[DFT (PBEsol)] Fr2Mn2BrCl5 (Amm2) (remark: not the ground state): volume = 29 Å³/atom
[DFT (LDA)] Cu6 Ga1 Ge1 (P-6m2): energy of formation = -0.1 eV/atom
[DFT (PBEsol)] TaMoSi2P2 (P4mm): resistivity times mean free path, ρλ (in the basal plane) = 16.93 10⁻¹⁶ Ω m², resistivity times mean free path, ρλ (along c) = 20.78 10⁻¹⁶ Ω m², Poisson's ratio (Hill average) = 0.245, longitudinal speed of sound in a polycrystal = 6.846 km/s, transverse speed of sound in a polycrystal = 3.980 km/s, elastic Debye temperature = 540.6 K
[DFT (r2SCAN)] TiSnS2Se2 (Pm), at 6 GPa: density of states within about 0.2 eV of the Fermi level = 0.189 states/eV per atom